First-principles data

Within TASK, a Ge dangling bond (backed by two Ge and one O) with added O near the interface of GeO2 on Ge(001) (0.8 Å into the Ge from interface 1) (remark: one site in one model; one charge is only metastable; a lower structure may be missing; the passivant also bonds to other atoms; includes a wider rearrangement of the stack; its depth differs with its charge; the same calculation in HSE06 missed its lab check) is found to have a (+1/-1) charge transition level above the Ge VBM of -0.09 eV and a (0/-1) charge transition level above the Ge VBM of -0.18 eV.